Computed values

Task: estimate the RPBE + defect scattering theory result for a nickel-site vacancy complexed with an oxygen interstitial defect (V_Ni–O_i) in NiAl3 [Pnma] (remark: not checked against measurements).
Answer: residual resistivity in the dilute limit (averaged over directions) 36.7 μΩ cm per at.%

Task: estimate the LAK on r2SCAN geometries result for an O atom (bonded to 3 Ga; 3.39 Å from the defect) at interstitial H (charge -1; as a hydroxyl; nearest metals Ga at 2.5 Å, Ga at 2.5 Å, Ga at 2.6 Å, Ga at 2.6 Å and Ga at 3.0 Å) in amorphous InGaO_x (In/Ga = 1/5) (remark: such values missed their lab check; a learned potential made the glass; metals trap two of the electrons, and in HSE06 such forms are almost never as stable as charge +1).
Answer: quadrupole coupling C_Q of ¹⁷O 5.66 MHz

Q: What does DD-r2SCAN give for molybdenum at the aluminum position (Mo_Al) in wurtzite AlN [P63mc] (total magnetic moment 3 μB for q = 0 and 4 μB for q = -1, metastable configuration at q = 0) (remark: such values missed their lab check)?
A: The relaxation energy (charge 0, from the geometry of charge -1) is 0.76 eV, the Huang Rhys factor (charge 0, from the geometry of charge -1) is 14, the effective phonon energy (charge 0, along the 0/-1 configuration coordinate) is 46 meV, the relaxation energy (charge -1, from the geometry of charge 0) is 0.76 eV, the Huang Rhys factor (charge -1, from the geometry of charge 0) is 15 and the effective phonon energy (charge -1, along the 0/-1 configuration coordinate) is 42 meV.

Task: estimate the harmonic transition-state theory on r2SCAN+rVV10//rev-vdW-DF2 result for iodine transfer from adsorbed SiFI to the Si-terminated HfSi(210) surface (b < c < a setting) to form adsorbed SiF (remark: the same calculation in rev-vdW-DF2 missed its lab check on barriers).
Answer: log10 of the forward rate constant in s⁻¹ (200 °C) 7.8, log10 of the forward rate constant in s⁻¹ (300 °C) 8.7, log10 of the forward rate constant in s⁻¹ (400 °C) 9.4 and log10 of the backward rate constant in s⁻¹ (300 °C, per site at unit coverages) 9.4

Task: estimate the harmonic transition-state theory on r2SCAN+rVV10//rev-vdW-DF2 result for the reaction Ni(CH2CHCH2)(Cp)* → Ni(cyclo[CCHCHCHCH])(CH2CHCH2)* + H* on Ni/Si-terminated NiSi(111) precovered with 4.3 I per nm² (1.16 nm² cell) (remark: the same calculation in rev-vdW-DF2 missed its lab check on clean surfaces' barriers; the layer rearranges into a higher form than its reference, and a lower one may exist; the barrier may be too high, as the path starts above the reactants' lowest state; may be too fast, as any rise to the separated fragments isn't counted).
Answer: log10 of the forward rate constant in s⁻¹ (200 °C) 5.2, log10 of the forward rate constant in s⁻¹ (300 °C) 6.7 and log10 of the forward rate constant in s⁻¹ (400 °C) 7.8

Task: estimate the LAK on r2SCAN geometries result for a Zn atom (bonded to 4 O; 3.74 Å from the defect) at an O vacancy with one H 3.0 Å away (charge -1; as H on metal; the missing O was bonded to 1 In and 3 Zn; the metals nearest to the vacant site are Zn at 1.4 Å, Zn at 1.5 Å, In at 2.1 Å, Zn at 2.5 Å and Zn at 3.2 Å) in amorphous InZnO_x (In/Zn = 1/3) (remark: such values missed their lab check; a learned potential made the glass; it may ionize in a larger cell; metals trap two of the electrons, and in HSE06 such forms are almost never as stable as charge +1).
Answer: quadrupole coupling C_Q of ⁶⁷Zn -19.5 MHz

Task: estimate the r2SCAN+rVV10 result for the band of the bend of OH bonded to Si (mixed with the Si-O stretch of OH bonded to Si; motion of the slab's own bonds; one mode per cell) at the reacting site before the step O-H* + Ir(MeCp)(chd) → O-Ir(chd)* + MeCpH (chd = 1,3-cyclohexadiene) on OH-terminated α-cristobalite SiO2(101) with 4.9 single Si-OH groups per nm² (1.6 nm² per periodic cell).
Answer: share of the named motion in the band 60 %

Q: What does DD-PBE0 on HSE06 geometries give for tin at the hafnium position complexed with nitrogen at the oxygen position (Sn_Hf–N_O) in monoclinic HfO2 (charge +2, spin 1/2, on the O site with 3 Hf at a mean 2.08 Å, about C1 symmetry, nucleus: Sn with 6 O at 2.01 to 2.21 Å, part of the defect, 3.15 Å from the atom with the most spin) (remark: the isotropic part lacks core polarization)?
A: The isotropic ¹¹⁹Sn hyperfine coupling a is -0.73 MHz and the axial ¹¹⁹Sn hyperfine coupling b (A∥ = a + 2b) is -0.86 MHz.